Simulation summary

crystal, symmetry, case, method, remark, result
orthorhombic Ni1 O4 S1 (110), Cmcm, "outermost layer a half layer of Ni, subsurface O, from the bulk band edges", r²SCAN+U, -, electron affinity (EA) 3.81 eV
beta-PtO2, -, "samarium replacing platinum, in equilibrium with the phases into which the crystal would decompose", r²SCAN with HSE06 band edges, -, formation energy for E_F in the middle of the band gap 3.06 eV
InₓAl₁₋ₓSb (x = 0.622), F4̄3m, random solid solution, HSE06 hybrid DFT, -, "L-valley energy gap measured from the VBM 1.35 eV; band gap from the valence band maximum to the conduction band edge near k = (0.39, 0.39, 0.39) 1.42 eV"
tetragonal ZrO₂, -, "migration of the F_O–v_O pair, +3 charge state", RPA+ on r²SCAN's orbitals, "The guest and the vacancy have formal charges of one sign, so they may repel, and be kept together only by the definition; this method missed its lab check", migration barrier in the (0 0 1) plane 0.60 eV
cassiterite (SnO₂), -, F_O–v_Sn complex, r2SCAN meta-GGA, F_O–v_Sn can rearrange into a lower defect, transition level ε(2-/3-) measured from the VBM 1.32 eV
triclinic Br5 Te4 U1 (001), P1̄, "outermost layer Br, subsurface Br and Br", r²SCAN+rVV10, -, isotropic part of the surface stress tensor (positive for tension) 0.2 N/m
orthorhombic Cd2 Mg1 S1 Se2, Cmc2₁, v_Se center, DD-RSH-CAM, -, transition level ε(2+/0) measured from the VBM 1.87 eV; transition level ε(2+/0) measured down from the CBM 1.27 eV
monoclinic Sb5 Sc6 Se1 (010), C2/m, "outermost layer Sc₂Sb₂, subsurface Sc₂SbSe", r2SCAN meta-GGA, -, displacement of surface scandium atoms away from the middle of the slab -0.28 Å; displacement of surface antimony atoms away from the middle of the slab 0.19 Å